Calculated properties

crystal, functional, remark, log10 of the reverse reaction rate per site in s⁻¹ at unit coverages and 300 °C
dissociation step *Al(C2H5)3F → *Al(C2H5)2F + *C2H5 on the (110) facet of IrAl terminated by both Al and Ir, harmonic transition-state theory on optB88-vdW//rev-vdW-DF2, the same calculation in rev-vdW-DF2 missed its lab check on barriers, 3.8